Q: What does r2SCAN meta-GGA give for a neutral vacant Pb site in TaFePb$_2$O$_6$ (Amm2) (cell size N$_{atoms}$ = 30) (remark: not the ground state)?
A: The mean outward displacement of first-shell atoms from the defect site is 0.201 Å and the maximum atomic displacement in the host lattice is 0.231 Å.

Q: What does DFT (PBEsol) give for a slab cut parallel to the (010) plane of Fe$_2$P$_2$O$_7$ (ca. 12 Å thick, outermost iron exchanged for chromium)?
A: The electron work function is 4.2 eV.

Q: What does r2SCAN meta-GGA give for a neutral Pd-on-Hf antisite (20-fold site) in Hf3Pd2Al7 (C2/m) (36-atom cell)?
A: The mean outward displacement of first-shell atoms from the defect site is 0.011 Å and the maximum atomic displacement in the host lattice is 0.061 Å.

Q: What does DD-r2SCANH give for a vanadium-for-Po substitution in Rb$_2$PoCl$_6$ (I4/m) (on 1 of 4 sublattice sites)?
A: The calculated energy gap between occupied and unoccupied states is 3.465 eV, the total magnetization of the cell is 1 μ_B and the largest atomic spin magnetic moment is 1.064 μ_B.

Q: What does r2SCAN meta-GGA give for a Se-for-S substitution (6-fold site) in Y$_3$MgSr$_3$S$_8$ (R-3m) (on 1 of 16 sublattice sites)?
A: The density of states N(E) averaged over approximately E$_F$ ± 0.4 eV is 0.195 states/eV per atom.

Q: What does optPBE-vdW give for CuFeO (P4/nmm) (remark: not the ground state)?
A: The calculated band gap E$_g$ is 0.0 eV.

Q: What does HSE06 hybrid DFT give for In substituting for Zn in Cs2MnZnF6 (Fm-3m) (1 in 4)?
A: The calculated widest band gap in the vicinity of the Fermi level is 1.696 eV, the calculated energy gap between occupied and unoccupied states is 1.338 eV, the total magnetization of the cell is 19 μ_B and the largest atomic spin magnetic moment is 4.651 μ_B.

Q: What does DFT (PBEsol) give for a neutral vacant N site in MoN (Pm-3m) (cell size N$_{atoms}$ = 24)?
A: The density of states N(E) averaged over approximately E$_F$ ± 0.4 eV is 0.454 states/eV per atom.